DFT results

With r²SCAN, we obtain for BaPbGe2O6 [No. 225] (remark: doubtful: the gap is so narrow that the bands may be crossed or inverted) a calculated energy gap of 0.08 eV.
With r²SCAN, we obtain for CsCl-type ruthenium monosilicide (+1.12% shear strain between [110] and [001]) a mean nearest-neighbour distance of 2.509 Å, a d_min(Ru–first shell) of 2.509 Å and a longest Ru–X distance (X = first-shell neighbor) of 2.536 Å.
With HSE06, we obtain for alpha-germanium(II) telluride a calculated energy gap of 0.63 eV. Experiment gives it an optical gap of 0.8 eV (crystalline, approximate absorption edge, probably Burstein-shifted above the true gap).
With rVV10, we obtain for Ag2CdSiSe2Te2 [No. 42] a calculated energy gap of 0.00 eV.
Calculations on Li3ReO4 [No. 121] (at 10 GPa) with HSE06 yield a unit-cell parameter a of 4.928 Å, a lattice parameter c of 6.235 Å, a ρ of 5.946 g/cm³, a mean nearest-neighbour distance of 1.857 Å, a d_min(Li–first shell) of 1.908 Å and a longest Li–X distance (X = first-shell neighbor) of 1.972 Å.
With MN15-L, we obtain for CdAlSbSe [No. 160] (-1% biaxial strain in the (0001) plane) a calculated energy gap of 1.05 eV.
Calculations on magnesium hafnate [No. 148] with AM05 (remark: without LO-TO splitting) yield a highest phonon wavenumber at q = 0 (without LO–TO splitting) of 665 cm⁻¹.
With r²SCAN, we obtain for Cu2HgSiSSe3 [Cm] an orientationally averaged effective hole mass (harmonic average) of 0.267 m_0.